Computed values

| Compound | Space group | System | Theory | Remark | Result |
|---|---|---|---|---|---|
| amorphous indium gallium zinc oxide with an atomic ratio of In:Ga:Zn = 1:1:4 | - | Ga atom (neighbours O at 1.84, 1.85 and 1.87 Å; H at 1.64 Å; nearest metal Zn at 2.98 Å; 1.64 Å from the defect) at an O vacancy holding one H (charge +1; as H on metal; the missing O was bonded to 1 In, 1 Ga and 2 Zn; nearest metals Ga at 1.8 Å, Zn at 2.0 Å, In at 2.5 Å, Zn at 2.6 Å and Ga at 3.2 Å) | DFT-r2SCAN | such values missed their lab check; a learned potential made the glass; the sign means little, as η is near 1 | NQCC C_Q for Ga-71 -5.8 MHz; EFG asymmetry parameter η 0.92 |
| fluorinated bixbyite Y2O3(111), with 3.1 bridging F per nm² | - | F atom (in C5HF6O2; bonded to C; 1.6 Å above the adsorbate-free surface's top heavy atom; one of 2 alike) of reacted hexafluoroacetylacetone (enol) (split into C5HF6O2 (on Y) and H (on O)), coverage 0.52 per nm² | PBEsol ΔSCF on r2SCAN+rVV10 geometries | not checked against measurements; other products may be lower | core-level F 1s binding-energy shift (relative to F bonded to C in gaseous Hhfac, F-C 1.35 Å) -0.88 eV |
| surface reaction BH3(ads) + Cl(ads) → BH2(ads) + HCl(ads) on Ir(111) bearing 7.8 preadsorbed Cl per nm² | - | 1.03 nm² cell | rev-vdW-DF2 | not checked against measurements; the layer rearranges into a higher form than its reference, and a lower one may exist; an adsorbed state may be short-lived; the search may have missed a lower arrangement of the layer | ΔrE for separately adsorbed species 0.12 eV |
| α-cristobalite SiO2(101) with 4.9 single silanols per nm² | - | band of the antisymmetric Mo-Cl stretch of Cl bonded to Mo (the lower in wavenumber of 2 such; one mode per cell) at the reacting site before the step O-MoCl4* + AlMe3 → O-MoMeCl3* + AlMe2Cl (earlier: MoCl5 binds at O-H and loses Cl as HCl), 1.6 nm² cell | rev-vdW-DF2 | - | avg. bond length (stretching bonds) 2.298 Å |
| normal Si-Si bond with an extra H atom near the interface of SiO2 on the (001) face of Si0.75Ge0.25 strained to Si | - | 1.5 Å into the Si0.75Ge0.25 from interface 1 | TASK | one site in one model; the passivant doesn't stay bonded at the defect; the defect moves or rebonds away from this site; the same calculation in HSE06 missed its lab check | Et − Ev (0/-1), Si0.75Ge0.25 0.60 eV |
| a single Au adatom on Cu(110) under 1.5% of biaxial compression | - | - | RPBE | not checked against measurements | lowest hopping diffusion barrier 0.347 eV; hopping diffusion barrier along the second easiest direction 0.729 eV; Ea for exchange with a surface atom 0.292 eV |
| amorphous In-Ga-Zn oxide (In:Ga:Zn = 1:1:2) | - | O atom (bonded to 2 In, 1 Ga and 1 Zn; to 1 In, 1 Ga and 1 Zn without the defect; 3.30 Å from the defect) at an O vacancy (charge +2; the missing O was bonded to 1 In and 2 Ga; nearest metals Ga at 1.8 Å, In at 2.4 Å, Ga at 2.7 Å, Ga at 3.2 Å and In at 3.6 Å) | HSE06 on r2SCAN geometries | such values missed their lab check; a learned potential made the glass | electric quadrupole coupling constant C_Q of the O-17 nucleus -3.51 MHz |
| wurtzite AlN with Zr on 6.25% of the cation sites and compensating vacancies on 2.08% of the cation sites | - | (0001) film at +1% biaxial strain, one quasi-random Al44Zr3N48 cell, lowest unconstrained path found for polarization reversal in 48 formula units | DFT-r2SCAN | not checked against measurements | polarisation switching barrier 73.1 meV per formula unit |
| atomic C adsorbed on Si-terminated NbSi2(10-12) precovered with 11.7 O per nm² | - | 1.53 nm² cell | optB88-vdW//rev-vdW-DF2 | the same calculation in rev-vdW-DF2 missed its lab check on clean surfaces; the surface itself rearranges; the layer has a lower arrangement that the search missed; may include a further rebuilding of the surface | formation energy (reference species: CH4(g), H2(g)) 2.08 eV; coverage-induced change in adsorption energy from the clean surface (positive if weaker) 0.35 eV |
| gaseous AlCl(NEtMe) | - | name: chloro(ethylmethylamido)aluminium | binary-encounter-Bethe (BEB) theory on Hartree-Fock orbitals with an ωB97M-V threshold | this method missed its lab check | peak value of the total electron ionisation cross-section Q_ion 16.3 Å² |
| SnO2 | P42/mnm | rutile-type structure, in tension along [001], other stresses relaxed | RPBE | - | tensile stress (true) at 15% extension 23.8 GPa; tensile stress (true) at 17.5% extension 25.4 GPa; tensile stress (true) at 20% extension 26.5 GPa |
| elementary step TaI5* → TaI4* + I* on the Al termination of Al3Ta(110) at 17.2 nm⁻² H precoverage | - | 1.4 nm² cell | harmonic transition-state theory on rev-vdW-DF2 | this method missed its lab check on clean surfaces' barriers; the surface itself rearranges; the search may have missed a lower arrangement of the layer; may include a further rebuilding of the surface; any barrier to entering the layer is left out; may be too fast, as any rise to the separated fragments isn't counted | log10(reaction probability per collision from the gas) at 300 °C, site blocking by the layer ignored 0.0 |
| the gas-phase dissociative electron attachment e⁻ + AsH(NEt2)2 → As(NEt2)2 + H⁻ | - | - | PBE0-D3(BJ)//ωB97X-D3(BJ) | not checked against measurements | thermodynamic threshold energy at 0 K 2.13 eV |
| amorphous indium gallium zinc oxide with an atomic ratio of In:Ga:Zn = 3:2:1 | - | Ga atom (bonded to 4 O; 2.95 Å from the defect) (the higher in shift of 2 such) at an O vacancy (charge +2; the missing O was bonded to 1 In and 2 Ga; nearest metals Ga at 1.7 Å, In at 2.3 Å, Ga at 2.9 Å, Ga at 3.0 Å and In at 3.5 Å) | DFT-r2SCAN | not checked against measurements; a learned potential made the glass; without the cell's charged background, about 0.2 eV higher per unit of positive charge; with the core hole its sign may differ | initial-state Ga 1s binding energy relative to the average for gallium in the defect-free film -0.03 eV; initial-state contribution to the Ga 1s binding energy shift, referenced to the same atom with no defect present 0.20 eV |
| the aqueous reaction H2O + Si(OH)3(OSi(OSiH3)3) → Si(OH)4 + Si(OH)(OSiH3)3 | - | undissociated molecules at 1 mol/L in pure water, no explicit solvent | DLPNO-CCSD(T)/CBS//B3LYP-D4 plus ωB97M-V/SMD solvation | checked against only a few measurements | Gibbs free energy of reaction at 25 °C 3.6 kJ mol⁻¹ |
| product-side complex on the gas-phase ligand-exchange pathway from RuCl4 + AlI3 to RuCl3I + AlClI2 | - | singlet | PW6B95-D3(BJ)//ωB97X-D3(BJ) | not checked against measurements; a ground state's spin is unsure; spin-contaminated | ΔH(298 K) relative to separated reactants -141.5 kJ mol⁻¹ |
| Ge-I | - | substitutional W atom, at the measured lattice, charge -1, spin 1/2, about D2d symmetry, nucleus: W with 4 Ge at 2.44 to 2.45 Å, part of the defect and with the most spin | DD-PBE0 on HSE06 geometries | transition-metal guests' couplings missed their lab check; much of the isotropic part may be the PAW potential's error; the PAW potential made test molecules' isotropic parts too large; the orbital term is left out, and may be large; the isotropic part lacks core polarization | A_iso(¹⁸³W) -44.2 MHz |
| Si(100)-(2×1) with one NH2 and one H coadsorbed on each dimer in a non-alternating arrangement along the row | - | Si atom (in ClH2Si; bonded to 2 H and Cl, and to N of the surface) of the adsorbed product of the step N-H* + SiH2Cl2 → N-SiH2Cl* + HCl, coverage 0.85 per nm² | PBEsol ΔSCF on r2SCAN+rVV10 geometries | its lab check passed, but had no case like this; the product may have lower forms | EB(Si 2p3/2) (adsorbate-free surface E_vac = 0, calibrated to one experimental line) 105.83 eV; Si 2p3/2 BE shift from the substrate signal 2.44 eV |
| perovskite (SrTiO3)_8 containing 6 Sr-site Nd and 6 Ti-site Al | - | one quasi-random cell, stress-free, space group Amm2, pseudocubic axes a ≤ b ≤ c | r2SCAN+rVV10 | not checked against measurements | cell length a 3.773 Å; length of lattice vector b 3.791 Å; unit cell parameter c 3.791 Å; V_cell/Z 54.22 Å3; mean interoctahedral B–X–B bond angle 165.3 °; max. cell-angle deviation from 90° 0.4 ° |
| a-Al2O3/a-In3GaZn2O8 stack | - | O atom (bonded to 1 S at 1.61 Å, 1 Al at 1.93 Å and 1 In at 2.35 Å; bonded to the added S; 1.8 Å into the amorphous In3GaZn2O8 from the interface) at an O vacancy with added S (charge +6; 1.1 Å into the amorphous In3GaZn2O8 from the interface) in a stack | HSE06 ΔSCF | atoms' shifts narrowly missed their lab check; one small model of the interface; includes a wider rearrangement of the stack; an unsure alignment; atoms move off their sites; the passivant doesn't stay bonded at the defect | O 1s binding energy shift relative to the average inside the defect-free amorphous In3GaZn2O8 4.69 eV |
| amorphous oxide of In and Zn in the atomic ratio 2:1 | - | O atom (of a hydroxyl; neighbours Zn at 2.02 Å (which has 4 O), Zn at 2.09 Å (4 O), In at 2.33 Å (6 O); H at 0.967 Å; 0.97 Å from the defect) at interstitial H (charge +1; as a hydroxyl; nearest metals Zn at 2.4 Å, Zn at 2.5 Å, Zn at 2.5 Å, In at 2.8 Å and Zn at 2.9 Å), 1 eV broadening, energy scale calibrated to ZnO's measured peak | r2SCAN with a full core hole | such values missed their lab check; a learned potential made the glass | oxygen K-edge XAS onset (0.25 Mb cross-section threshold) 532.83 eV; O K-edge XAS centroid (528–548 eV) 539.10 eV; E_peak (O K-edge XAS, peak 1 of 2) 537.0 eV; O K-edge absorption peak energy (2nd of 2 peaks) 538.8 eV |
| fluorinated (-111)-oriented slab of monoclinic HfO2 with 18.3 × 10¹⁴ fluorine atoms per cm² | - | reaction Hf* + 4 F* + CH3COOH(g) → Hf vacancy + HfF3(CH3COO)(g) + HF(g) at a top Hf atom (originally bonded to 6 F; already out on the surface, 6.3 Å from its lattice site), in a rebuilt form of the surface, 1.31 nm² cell | ωB97M-V//r2SCAN+rVV10 | r2SCAN+rVV10 missed its lab check on which materials etch; the surface has many rebuilt forms, and lower ones may exist; the surface is metastable, as it has a lower form | energy change of the overall reaction per etched atom 2.62 eV |
| the aqueous cleavage of the Si-O bond of SiF3-OAl(OH)2(H2O) (a cluster model of a silicate of Al) by F⁻ | - | 3 further explicit waters, etchant at 1 mol/L, associative path | ωB97M-V/SMD//B3LYP-D4 | this method missed its lab check; includes the metal's uptake of water; the metal may hold too few waters; forms with a further bridge, which can be much lower, were left out | Eel(reactant complex) − Eel(separated reactants) -83.1 kJ mol⁻¹; electronic energy of the first transition state (Si-F bond formation) relative to the separated reactants -82.3 kJ mol⁻¹; Eel(INT1, adduct) − Eel(separated reactants) -117.6 kJ mol⁻¹; ΔE_elec of the H-transfer transition state TS2 vs. separated reactants -90.8 kJ mol⁻¹; ΔEel(separated reactants → adduct IM2) -104.5 kJ mol⁻¹; electronic energy of TS3 (Si–O bond formation) relative to separated reactants -88.8 kJ mol⁻¹ |
| amorphous oxide of In and Ga in the atomic ratio 3:1 | - | In atom (bonded to 5 O; to 6 O without the defect; 2.77 Å from the defect) at an O vacancy holding one H (charge +1; as H on metal; the missing O was bonded to 3 In and 1 Ga; nearest metals Ga at 1.8 Å, In at 2.2 Å, In at 2.3 Å, In at 2.8 Å and Ga at 3.4 Å) | DFT-r2SCAN | not checked against measurements; a learned potential made the glass; without the cell's charged background, about 0.2 eV higher per unit of positive charge; with the core hole its sign may differ | initial-state In 1s binding energy relative to the average for indium in the defect-free film 0.08 eV; initial-state contribution to the In 1s binding energy shift, referenced to the same atom with no defect present 0.10 eV |